DFT results

BaRu2O6 [P-31m, trigonal] was studied in SevenNet-l3i5 (machine-learned potential), where its mean atomic volume equals 15.2 Å³ per atom.
Within DFT (PBEsol), Zn2HfSnO6 [P2_1/c, monoclinic] is found to have a mean atomic volume of 11.1 Å³ per atom.
ZnGeO3 (zinc metagermanate) [Amm2, orthorhombic] was studied in DFT (r2SCAN), where its mean atomic volume equals 14.3 Å³ per atom.
Na2LiP [P63/mmc] was studied in vdW-DF3-opt1, where its mean atomic volume equals 19.8 Å³ per atom.
Cu2ZnGeTe3S [Cm] was studied in r2SCAN+rVV10, where its mean atomic volume equals 24.4 Å³ per atom.
HfZr3Pd2 [P4mm, tetragonal] (at 4 GPa) was studied in DFT (r2SCAN), where its mean atomic volume equals 19.3 Å³ per atom.
Within TM, HfAg2 [P4/nmm, tetragonal] is found to have a mean atomic volume of 18.4 Å³ per atom.
Within optB86b-vdW, SnBi2Se2Te2 [R3m, rhombohedral] is found to have a mean atomic volume of 31.2 Å³ per atom.